Simulation summary

When the tetragonal PtAg(110) surface in P4/nmm (5.9 Å film) is calculated with CHGNet 0.3.0 (machine-learned potential), the surface energy is 0.82 J/m².